We ran HSE06 ΔSCF on a Hf atom (bonded to 6 O at 1.97 to 2.30 Å; 2.1 Å from the defect's centre; 4.0 Å into the orthorhombic Hf0.5Zr0.5O2 from the interface) at an O vacancy (charge 0; 5.7 Å into the orthorhombic Hf0.5Zr0.5O2 from the interface) in a stack of orthorhombic Hf0.5Zr0.5O2(100) on amorphous SiO2 (remark: atoms' shifts narrowly missed their lab check; one small model of the interface; the alloy is an ordered stand-in; the frozen core made Hf's shifts 21% too large in test molecules) and found that its core-level Hf 4f binding-energy shift (relative to the mean line inside the orthorhombic Hf0.5Zr0.5O2 without the defect) is -0.79 eV.